With LAK ΔSCF on r2SCAN geometries, we obtain for a Ga atom (with a share of the trapped electrons; neighbours O at 1.88, 1.97 and 1.99 Å; nearest metal Ga at 2.67 Å; 1.55 Å from the defect) at an O vacancy (charge 0; the missing O was bonded to 3 Ga; nearest metals Ga at 1.5 Å, Ga at 1.6 Å, Ga at 2.2 Å, Ga at 3.4 Å and Ga at 3.5 Å) in glassy Ga2O3 (remark: not checked against measurements; a learned potential made the glass) a Ga 2p core-level binding energy shift relative to the Ga average in the defect-free film of -0.65 eV.

Calculations on a Ga atom (with a share of the trapped electrons; neighbours O at 1.90, 1.92 and 1.94 Å; nearest metal Zn at 2.59 Å; 3.98 Å from the defect) at an O vacancy holding one H (charge -1; as H on metal; the missing O was bonded to 1 In, 2 Ga and 1 Zn; nearest metals Ga at 1.8 Å, Ga at 2.1 Å, In at 2.3 Å, Zn at 2.4 Å and In at 3.7 Å) in glassy InGaZnO4 with HSE06 ΔSCF on r2SCAN geometries (remark: not checked against measurements; a learned potential made the glass; metals trap two of the electrons, and in HSE06 such forms are almost never as stable as charge +1; without the cell's charged background, about 0.2 eV higher per unit of positive charge) yield a Ga 2p core-level binding energy shift relative to the Ga average in the defect-free film of -0.52 eV.